ωB97M-V/C-PCM//B3LYP-D4 gives the aqueous cleavage of the Ge-Si bond of Ge(OH)2-Si on an edge of a ten-atom cage cut from silicon and capped with H, as on a (100) face, with Si elsewhere (a cluster model of SiGe) by F⁻ (with 3 extra explicit water molecules and 1 M etchant, via an associative route) (remark: this method missed its lab check; no saddle was found, so a constrained structure stands in for it) a Gibbs energy at 25 °C of the second transition state, where the germanium–silicon bond breaks, referenced to infinitely separated reactants of 80.4 kJ mol⁻¹. ωB97M-V/SMD//B3LYP-D4 predicts that the peracetic-acid-mediated oxidation of the Si-C linkage of Si(OSiH3)(OH)2-CH3 (cluster model of low-k OSG) in water (extra explicit H2O: 3, etchant: 1 mol/L, reaction type: multistep oxidation) (remark: this method missed its lab check; probably too high, as this functional overestimates saddles with a long O-O bond) has a Gibbs energy of the second transition state relative to the separated reactants (C-O forms, Si-C breaks, O-O breaks and 3 H transfers, 25 °C) of 161.4 kJ/mol. r²SCAN-D4/SMD//B3LYP-D4 gives Mo–N bond scission by H3PO4(aq) in the MoO2(OH)-NHMoO2OH cluster model of an oxidized Mo nitride surface (3 additional explicit H₂O, etchant at 1 mol L⁻¹, path starting with binding of the new group at the metal center) (remark: this method missed its lab check; in ωB97M-V/SMD it lies below a neighboring minimum, so is no barrier from that side; includes the metal's uptake of water; the metal may hold too few waters; forms with a further bridge, which can be much lower, were left out) a free energy of the hydrogen-transfer transition state TS2 with respect to the isolated reactants at 25 °C of -27.0 kJ mol⁻¹. ωB97M-V/SMD//B3LYP-D4 predicts that the hydrolysis of the Si-Si bond in Si(SiH3)(OH)2-SiH3 (a cluster model of silicon) in aqueous solution (4 additional explicit water molecules, pure water, direct pathway without an adduct) (remark: this method missed its lab check; in ωB97M-V/SMD it lies below a neighboring minimum, so is no barrier from that side) has a free energy of the hydrogen-transfer transition state TS2 with respect to the isolated reactants at 25 °C of 69.8 kJ mol⁻¹. ωB97M-V/SMD//B3LYP-D4 predicts that aqueous H2O2/F⁻ oxidation of the Si-H bond of Si(OH)3-H (multi-step oxidation pathway, 3 extra explicit waters, 1 mol L⁻¹ pre-associated etchant) (remark: this method missed its lab check; probably too high, as this functional overestimates saddles with a long O-O bond) has a G(TS2) − G(separated reactants) for H–O bond making, Si–H and O–O bond breaking and H transfer at 25 °C of 103.1 kJ mol⁻¹. DLPNO-CCSD(T)/CBS//B3LYP-D4 plus ωB97M-V/SMD solvation predicts that aqueous-phase scission of the silicon–nitrogen bond in SiF3-N(CH3)2 (a molecular model for SiCN) by HF (with 3 extra explicit water molecules and 1 M etchant, via an associative route) (remark: this method missed its lab check; in ωB97M-V/SMD it lies below a neighboring minimum, so is no barrier from that side) has a ΔG(separated reactants → TS2) at 25 °C with 2 H transfers in TS2 of 17.8 kJ mol⁻¹. ωB97M-V/C-PCM//B3LYP-D4 predicts that the splitting of the Si–Br bond in Si(SiH3)3–Br (a cluster mimicking Si after halogen-based etching) by molecular water under aqueous conditions (1 additional explicit water molecule(s), neat water, associative pathway) (remark: this method missed its lab check; no saddle was found, so a constrained structure stands in for it) has a Gibbs energy of the Si–Br cleavage/H-transfer transition state TS2 at 25 °C relative to the reactants at infinite separation of 62.5 kJ mol⁻¹. DLPNO-CCSD(T)/CBS//B3LYP-D4 plus ωB97M-V/SMD solvation predicts that the aqueous cleavage of the Si-C bond of Si(CH3)(OH)2-CH3 (a cluster model of a low-k organosilicate) by HF (3 further explicit waters, etchant at 1 mol/L, dissociative path) (remark: this method missed its lab check; no saddle was found, so a constrained structure stands in for it) has a Gibbs free energy of TS2 (Si–F bond formation and 2 H transfers) relative to the separated reactants at 25 °C of 126.2 kJ mol⁻¹.